Computed values

[DFT (PBE)] A-La2O3: static permittivity = 31; vs experiment: static permittivity 30 (approximate)
[DFT (r2SCAN)] Zn2PBr, free-standing 2D crystal, double layer, interlayer rotation 180°, Br at the Zn top site: ionization energy = 4.3 eV
[DFT (LDA)] VTe2, sheet, two layers, turned 180°, Te over V (remark: doubtful): density of states within about 0.2 eV of the Fermi level = 0.757 states/eV per atom, spin polarisation near the Fermi level = -8.13 %
[DFT (PBEsol)] AlGaPAs (Pmm2, orthorhombic), superlattice, 3/3 stacking: mean distance from Ga to its 4 nearest neighbours = 2.406 Å
[PBEsol+D3(BJ)] GeSSe (P3m1, trigonal): calculated band gap = 0.0 eV
[PET-MAD-S 1.6+D3(BJ) (machine-learned potential)] WSeTe, free-standing 2D crystal, two monolayers stacked with a 180° twist, tellurium over hollow sites: binding energy of the two layers = 0.426 J/m²
[AM05] silver tantalum niobium oxide Ag2TaNbO6 (R32, rhombohedral), superlattice, 2/2 stacking (remark: doubtful: it includes the strain energy of another functional's geometry): energy of formation = -1.9 eV/atom
[LDA (VWN)] TiSeTe, free-standing 2D crystal: density of states within about 0.2 eV of the Fermi level = 0.463 states/eV per atom